First-principles data

1. rhombohedral calcium manganese selenide CaMnSe₂ (space group R-3m, #166): r2SCAN+DMFT at 600 K with no U on the anions E(α = 5 μm⁻¹) in DMFT (insulator) 3.2 eV, DMFT solar absorptance of a 200 nm film 5.5 %, optical absorption coefficient α at λ = 633 nm (DMFT) 0.0 per μm, R(633 nm) from DMFT 19 %, calculated paramagnetic bandgap E_g in the dynamical mean-field theory optics calculation 2.5 eV
2. triclinic zinc nickel oxide ZnNi₉O₁₀ (space group P-1, #2): r2SCAN+DMFT at 600 K with no U on the anions E(α = 5 μm⁻¹) in DMFT (insulator) 4.3 eV, DMFT solar absorptance of a 200 nm film 0.5 %, optical absorption coefficient α at λ = 633 nm (DMFT) 0.0 per μm, R(633 nm) from DMFT 12 %, calculated paramagnetic bandgap E_g in the dynamical mean-field theory optics calculation 2.8 eV
3. monoclinic indium vanadium oxide In₂V₂O₇ (space group C2/m, #12): r2SCAN+DMFT at 600 K with no U on the anions (remark: with a gap that is probably too wide) E(α = 5 μm⁻¹) in DMFT (insulator) 0.7 eV, DMFT-calculated solar absorptivity of the insulator at a film thickness of 200 nm 74 %, optical absorption coefficient α at λ = 633 nm (DMFT) 5.1 per μm, R(633 nm) from DMFT 11 %
4. FeNbO4 (space group C2/m): PBEsol+DMFT at 600 K with no U on the anions E(α = 5 μm⁻¹) in DMFT (insulator) 2.9 eV, optical absorption coefficient α at λ = 633 nm (DMFT) 0.0 per μm, R(633 nm) from DMFT 16 %, calculated paramagnetic bandgap E_g in the dynamical mean-field theory optics calculation 2.0 eV, DMFT-calculated solar absorptivity of the insulator at a film thickness of 200 nm 12 %; vs observed: FeNbO4 (phase not stated): band gap = 2.05 eV (indirect, photoelectrolysis quantum efficiency)
5. cubic Tl₂Mn₂(SO₄)₃ (space group P2₁3, #198): PBEsol+DMFT at 600 K with no U on the anions E(α = 5 μm⁻¹) in DMFT (insulator) 4.9 eV, optical absorption coefficient α at λ = 633 nm (DMFT) 0.0 per μm, R(633 nm) from DMFT 9 %, calculated paramagnetic bandgap E_g in the dynamical mean-field theory optics calculation 4.3 eV, DMFT-calculated solar absorptivity of the insulator at a film thickness of 200 nm 0.00 %
6. tetragonal magnesium manganese selenide MgMnSe₂ (space group P-4m2, #115): r2SCAN+DMFT at 600 K with no U on the anions E(α = 5 μm⁻¹) in DMFT (insulator) 3.4 eV, DMFT solar absorptance of a 200 nm film 9.8 %, optical absorption coefficient α at λ = 633 nm (DMFT) 0.0 per μm, R(633 nm) from DMFT 15 %, calculated paramagnetic bandgap E_g in the dynamical mean-field theory optics calculation 2.3 eV
7. 4H-BaSrMn₂O₆: PBEsol+DMFT at 600 K with no U on the anions E(α = 5 μm⁻¹) in DMFT (insulator) 1.8 eV, optical absorption coefficient α at λ = 633 nm (DMFT) 8.1 per μm, R(633 nm) from DMFT 26 %, calculated paramagnetic bandgap E_g in the dynamical mean-field theory optics calculation 1.4 eV, DMFT solar absorptance of a 200 nm film 50.1 %
8. rhombohedral nickel ruthenium fluoride NiRuF₆ (space group R-3, #148): r2SCAN+DMFT at 600 K with no U on the anions E(α = 5 μm⁻¹) in DMFT (insulator) 3.3 eV, DMFT solar absorptance of a 200 nm film 20.9 %, optical absorption coefficient α at λ = 633 nm (DMFT) 0.9 per μm, R(633 nm) from DMFT 8 %
9. triclinic Zn₂Cr₅(PO₄)₆ (space group P-1, #2): r2SCAN+DMFT at 600 K with no U on the anions E(α = 5 μm⁻¹) in DMFT (insulator) 4.9 eV, DMFT-calculated solar absorptivity of the insulator at a film thickness of 200 nm 5 %, optical absorption coefficient α at λ = 633 nm (DMFT) 0.0 per μm, R(633 nm) from DMFT 9 %, calculated paramagnetic bandgap E_g in the dynamical mean-field theory optics calculation 2.1 eV
10. rhombohedral magnesium manganese telluride MgMnTe₂ (space group R-3m, #166): r2SCAN+DMFT at 600 K with no U on the anions E(α = 5 μm⁻¹) in DMFT (insulator) 2.9 eV, DMFT solar absorptance of a 200 nm film 19.2 %, optical absorption coefficient α at λ = 633 nm (DMFT) 0.7 per μm, R(633 nm) from DMFT 25 %
11. pyroxene SrCoGe₂O₆: PBEsol+DMFT at 600 K with no U on the anions E(α = 5 μm⁻¹) in DMFT (insulator) 3.6 eV, optical absorption coefficient α at λ = 633 nm (DMFT) 0.1 per μm, R(633 nm) from DMFT 11 %, calculated paramagnetic bandgap E_g in the dynamical mean-field theory optics calculation 1.5 eV, DMFT-calculated solar absorptivity of the insulator at a film thickness of 200 nm 5 %
12. FeIn(BO3)2 (space group R-3): PBEsol+DMFT at 600 K with no U on the anions E(α = 5 μm⁻¹) in DMFT (insulator) 4.0 eV, optical absorption coefficient α at λ = 633 nm (DMFT) 0.0 per μm, R(633 nm) from DMFT 10 %, calculated paramagnetic bandgap E_g in the dynamical mean-field theory optics calculation 3.2 eV, DMFT solar absorptance of a 200 nm film 0.6 %
13. cubic magnesium nickel oxide Mg₃NiO₄ (space group Pm-3m, #221): r2SCAN+DMFT at 600 K with no U on the anions E(α = 5 μm⁻¹) in DMFT (insulator) 4.7 eV, DMFT-calculated solar absorptivity of the insulator at a film thickness of 200 nm 0.00 %, optical absorption coefficient α at λ = 633 nm (DMFT) 0.0 per μm, R(633 nm) from DMFT 9 %, calculated paramagnetic bandgap E_g in the dynamical mean-field theory optics calculation 3.5 eV
14. monoclinic gallium vanadium oxide Ga₂V₃O₈ (space group C2/c, #15): r2SCAN+DMFT at 600 K with no U on the anions E(α = 5 μm⁻¹) in DMFT (insulator) 1.3 eV, DMFT solar absorptance of a 200 nm film 60.1 %, optical absorption coefficient α at λ = 633 nm (DMFT) 5.6 per μm, R(633 nm) from DMFT 16 %
15. Ba2CoGe2O7 (space group P-421m): PBEsol+DMFT at 600 K with no U on the anions E(α = 5 μm⁻¹) in DMFT (insulator) 4.2 eV, optical absorption coefficient α at λ = 633 nm (DMFT) 0.0 per μm, R(633 nm) from DMFT 10 %, calculated paramagnetic bandgap E_g in the dynamical mean-field theory optics calculation 2.4 eV, DMFT solar absorptance of a 200 nm film 2.4 %
16. monoclinic barium manganese oxide BaMn₂O₄ (space group P2₁/m, #11): PBEsol+DMFT at 600 K with no U on the anions E(α = 5 μm⁻¹) in DMFT (insulator) 2.7 eV, optical absorption coefficient α at λ = 633 nm (DMFT) 1.2 per μm, R(633 nm) from DMFT 16 %, calculated paramagnetic bandgap E_g in the dynamical mean-field theory optics calculation 1.3 eV, DMFT-calculated solar absorptivity of the insulator at a film thickness of 200 nm 23 %